gas-phase dissociative ionization e⁻ + i-Si4H10 → Si(SiH3)3⁺ + H + 2 e⁻ by PBE0-D3(BJ)//ωB97X-D3(BJ) (remark: not checked against measurements) => thermochemical threshold at 0 K 10.69 eV
gas-phase dissociative ionization e⁻ + nBu → C2H5 + C2H4⁺ + 2 e⁻, parent molecule: butyl radical by r²SCAN-D4//ωB97X-D3(BJ) (remark: not checked against measurements) => thermochemical threshold at 0 K 11.15 eV